Computed values

According to GGA-PBEsol, a neutral Zr vacancy in ZrIrPt2 (space group P4/mmm) (32-atom cell) has an average DOS within approximately ±0.4 eV of the Fermi level of 0.645 states/eV per atom.
According to HISS, the (100) surface of La4SnSe3 (space group I4/mmm) (6.1 Å film) has an average DOS within approximately ±0.2 eV of the Fermi level of 0.419 states/eV per atom.
At the PBEsol+SOC level, B1 plutonium monosulfide shows an average DOS within approximately ±0.4 eV of the Fermi level of 2.324 states/eV per atom, a maximum atom-resolved spin moment of 4.662 μB and a largest absolute orbital contribution to an atom's magnetic moment of 2.010 μB.
At the HSE level, a platinum atom occupying a gold lattice site in AuLaAs (space group #194) (site fraction 1/8) shows an average DOS within approximately ±0.4 eV of the Fermi level of 0.518 states/eV per atom.
At the GGA-PBEsol level, the AgNbHf₂(1 1 0) surface (space group #123) (7.1-Å-thick slab) shows an electron work function of 4.33 eV.
According to r²SCAN, Fe₅Ge₃ (space group #193) has a cell parameter a of 7.056 Å and a unit-cell parameter c of 4.788 Å.
According to HSE, the (100) surface of orthorhombic ZnSnN2 (space group Pna21) (8.8 Å film) has a calculated smallest direct gap of 0.870 eV.
At the r2SCAN+D4 level, a tellurium atom occupying an iodine lattice site (site 2 of 2) in ordered NaBr₀.₂I₀.₈ (space group #139) (site fraction 1/12) shows a total magnetization of the cell of 1 μB and a maximum atom-resolved spin moment of 0.630 μB.
According to GGA-PBEsol, ordered Ge₀.₅Si₀.₅O₂ (space group #113) has a calculated smallest direct gap of 2.964 eV.
At the GGA-PBEsol level, dihafnium silicide (space group #189) shows an average DOS within approximately ±0.4 eV of the Fermi level of 0.563 states/eV per atom, a G_VRH of 87.67 GPa, a VRH Young's modulus of 219.4 GPa, a stiffness matrix element C11 of 267.6 GPa, a stiffness matrix element C12 of 86.09 GPa and a stiffness matrix element C13 of 103.6 GPa.
At the PBEsol+U level, the magnesium titanate(0 1 0) surface (space group #2) (9.7-Å-thick slab) (remark: doubtful: it includes the strain energy of another functional's geometry) shows a surface energy γ of 1.14 J m-2.
At the r²SCAN level, the MoTiN(1 0 0) surface (space group #129) (7.6-Å-thick slab) shows an electron work function of 3.48 eV.